- rhombohedral MgScAlO4 (R3m, #160), Pb at the Al position, 1 in 4: RPBE (remark: doubtful: it includes the strain energy of another functional's geometry) substitution energy 7.04 eV
- t-ZrO2, Ti at the Zr position, 1 in 8: DFT (r2SCAN) substitution energy 1.44 eV
- trigonal InGaSeTe (P3m1, #156), I at the Te position (next to 3 Ga), 1 in 8: PBE+D3(BJ) (remark: doubtful) substitution energy 0.14 eV
- orthorhombic FeAs2 (Pnnm, #58), Mn at the Fe position, 1 in 8: DFT (LDA) (remark: doubtful: it includes the strain energy of another functional's geometry) substitution energy 0.58 eV
- tetragonal Ru2Co3Si5 (P4/mmm, #123), Ir at the Co position (14-fold site), 1 in 12: DFT (PBEsol) substitution energy 0.46 eV
- Mg3Au (P63/mmc), Cu substituting for Au, 1 in 8: DFT (PBE) substitution energy 1.48 eV
- rhombohedral GeSi7 (R3m, #160), As at the Ge position, under +1% of biaxial strain in the (0001) plane ({111} on the underlying cubic axes), 1 in 4: DFT (PBEsol) (remark: doubtful: it includes the strain energy of another functional's geometry) substitution energy 0.35 eV
- Ge, substitutional P, 1 in 54: DFT (PBE) (remark: doubtful) substitution energy 0.13 eV